Computed values

With hybrid DFT (HSE06), we obtain for Ru₂CaO₆ (space group P3̄1m) a calculated energy of the lowest unoccupied state relative to the highest occupied state of 0.088 eV.
Calculations on a neutral O monovacancy (V_O) in double perovskite WCdBa₂O₆ (space group Fm3̄m) (30-atom supercell) with HSE06@PBE yield a calculated energy of the lowest unoccupied state relative to the highest occupied state of 2.103 eV.
Calculations on a neutral Al vacancy (next to 4 P) in Al3B2P3As2 (space group R3m) (70-atom cell) with r2SCAN+D3(BJ) yield a calculated energy of the lowest unoccupied state relative to the highest occupied state of 0.000 eV.
Calculations on Al₄In₃As₄Sb₃ (space group P1) with HSE03+SOC yield a calculated energy of the lowest unoccupied state relative to the highest occupied state of 0.018 eV.
Calculations on a neutral Sr antisite on the Cs site (Sr_Cs) in Bi₂MgSrCs₂ (space group P4̄m2) (24-atom supercell) with hybrid DFT (HSE06) yield a calculated energy of the lowest unoccupied state relative to the highest occupied state of 0.000 eV.
With hybrid DFT (HSE06), we obtain for an Ir atom occupying a Ru lattice site (Ir_Ru) in RuLaCa₂O₆ (space group R3̄) (1 out of 4) a calculated energy of the lowest unoccupied state relative to the highest occupied state of 1.233 eV, a total spin magnetic moment of the cell of 11 μB and a highest spin moment of any atom of 2.217 μB.
With DFT-PBEsol, we obtain for ZnCaSbH (space group R3m) a calculated energy of the lowest unoccupied state relative to the highest occupied state of 0.127 eV.
Calculations on a neutral interstitial Li atom (Liᵢ) in Rb₂H₂SeO₂Cl₄ (space group Cmc2₁) (44-atom supercell) with hybrid DFT (HSE06) yield a calculated energy of the lowest unoccupied state relative to the highest occupied state of 2.129 eV, a total spin magnetic moment of the cell of 1 μB and a highest spin moment of any atom of 0.212 μB.
With BEEF-vdW, we obtain for a Pb atom occupying a Si lattice site (Pb_Si) (site 5 of 8) in ordered Si₀.₅Ge₀.₁₈₇₅Sn₀.₃₁₂₅ (space group P1) (1 out of 16) a calculated energy of the lowest unoccupied state relative to the highest occupied state of 0.089 eV.
Calculations on a neutral Zr self-interstitial (Zrᵢ) in SnZrS₃Se (space group Pmn2₁) (24-atom supercell) with mBEEF yield a calculated energy of the lowest unoccupied state relative to the highest occupied state of 0.000 eV.
With DFT (r2SCAN), we obtain for ordered Ga₀.₈₇₅Al₀.₁₂₅P₀.₂₅Sb₀.₇₅ (space group R3m) a calculated energy of the lowest unoccupied state relative to the highest occupied state of 0.000 eV.
Calculations on Cl substituting for O (4-fold site) in BaTiAs2O8 (space group P-3) (1 in 24) with LC-ωPBE yield a calculated energy of the lowest unoccupied state relative to the highest occupied state of 6.675 eV, a total spin magnetic moment of the cell of 1 μB and a highest spin moment of any atom of 0.276 μB.
With DFT-PBEsol, we obtain for Zn substituting for Ga in GaB4As5 (space group Cm) (1 in 5) (remark: doubtful: the moment doesn't fit the electron count, so bands are partly filled on this k-mesh) a calculated energy of the lowest unoccupied state relative to the highest occupied state of 0.000 eV.
Calculations on a neutral Ag vacancy in AgFeI4 (space group I-4) (30-atom cell) with DFT-PBEsol (remark: not the ground state) yield a calculated energy of the lowest unoccupied state relative to the highest occupied state of 0.000 eV.
With hybrid DFT (HSE06), we obtain for Li2CrF6 (space group P42/mnm) a calculated energy of the lowest unoccupied state relative to the highest occupied state of 3.030 eV and a highest spin moment of any atom of 1.947 μB.
With HSE06+D3(BJ), we obtain for a neutral S antisite on the Sb site (S_Sb) in antimony sulfide bromide (SbSBr) (space group Pnma) (24-atom supercell) a calculated energy of the lowest unoccupied state relative to the highest occupied state of 0.813 eV, a total spin magnetic moment of the cell of 1 μB and a highest spin moment of any atom of 0.286 μB.
With hybrid DFT (HSE06), we obtain for a Re atom occupying a Te lattice site (Re_Te) (site 1 of 3) in monoclinic arsenic(III) telluride (1 out of 18) a calculated energy of the lowest unoccupied state relative to the highest occupied state of 0.000 eV.
With hybrid DFT (HSE06), we obtain for a neutral C monovacancy (V_C) (site 2 of 3) in SnSi₅C₆ (space group P4̄m2) (48-atom supercell) a calculated energy of the lowest unoccupied state relative to the highest occupied state of 0.000 eV and a highest spin moment of any atom of 0.000 μB.
Calculations on a Co atom occupying a Si lattice site (Co_Si) in eulytine (bismuth orthosilicate) (1 out of 6) with GW (G0W0@r2SCAN) yield a calculated energy of the lowest unoccupied state relative to the highest occupied state of 2.849 eV.
Calculations on an O atom occupying a Cl lattice site (O_Cl) (4-fold site) in rubidium silver bismuth chloride (Rb₂AgBiCl₆) (space group I4/m) (1 out of 18) with DFT (LDA) yield a calculated energy of the lowest unoccupied state relative to the highest occupied state of 0.000 eV.
Calculations on a S atom occupying a Se lattice site (S_Se) (site 1 of 3) in Zn₂Hg₄Se₃Te₃ (space group Pm) (1 out of 6) with DFT (r2SCAN) yield a calculated energy of the lowest unoccupied state relative to the highest occupied state of 0.000 eV.
With DFT (r2SCAN), we obtain for a neutral As antisite on the Be site (As_Be) in BeSrAsH (space group P4/nmm) (32-atom supercell) a calculated energy of the lowest unoccupied state relative to the highest occupied state of 0.000 eV.
Calculations on B substituting for O in MgZr3O (space group Pm-3m) (1 in 8) with DFT-PBEsol yield a calculated energy of the lowest unoccupied state relative to the highest occupied state of 0.000 eV.
With SG4, we obtain for Sn₂ZrSSe₅ (space group Cm) a calculated energy of the lowest unoccupied state relative to the highest occupied state of 0.135 eV.